CuIn<sub>3</sub>P<sub>2</sub>Te<sub>2</sub> (P-4m2) / r2SCAN / bulk modulus B 58 GPa
V<sub>2</sub>AgO<sub>6</sub> (P-1) / PET-OMat-S (machine-learned potential) / bulk modulus B 41 GPa
Mo<sub>3</sub>Pt<sub>5</sub> (Pbam) / SevenNet-0 (machine-learned potential) / bulk modulus B 250 GPa
La<sub>3</sub>Al<sub>15</sub>Ge<sub>5</sub>O<sub>37</sub> (Cc) / PBEsol (remark: doubtful: the cell isn't fully relaxed) / bulk modulus B 126 GPa
Y3Fe3Sn (Cmcm) / PBEsol / bulk modulus B 92 GPa
TiCoNiZn (F-43m) / PET-OMat-S (machine-learned potential) / bulk modulus B 160 GPa
Sr<sub>2</sub>CaSn<sub>3</sub>O<sub>9</sub> (Pm) / MACE-MPA-0 (machine-learned potential) / bulk modulus B 139 GPa
ScRhSnAl<sub>4</sub> (P4/mmm), same cell size and shape as ScRhGaAl<sub>4</sub> / PET-OMat-S (machine-learned potential) / bulk modulus B 123 GPa
Zr<sub>3</sub>NbN (Pm-3m) / r2SCAN / bulk modulus B 156 GPa
TaMn2AlB4 (Pmmm) / MACE-MPA-0 (machine-learned potential) / bulk modulus B 221 GPa
Mn<sub>5</sub>SeTe<sub>4</sub> (I-4m2), same cell size and shape as Cd<sub>5</sub>SeTe<sub>4</sub> / PBEsol / bulk modulus B 27 GPa
Nb<sub>4</sub>RhCu (Cmmm) / PET-MAD-S 1.6 (machine-learned potential) / bulk modulus B 178 GPa
Ba<sub>2</sub>PtNiSb<sub>2</sub> (P-6m2) / r2SCAN / bulk modulus B 59 GPa
Ti<sub>5</sub>Tl<sub>3</sub> (Cmmm) / PET-OMat-S (machine-learned potential) / bulk modulus B 94 GPa
wurtzite CdTe (P63mc) / Stillinger-Weber (force field) / bulk modulus B 43 GPa; vs observed: CdTe (F-43m): bulk modulus 42.9 GPa
Au<sub>5</sub>In (P2/m) / WC / bulk modulus B 168 GPa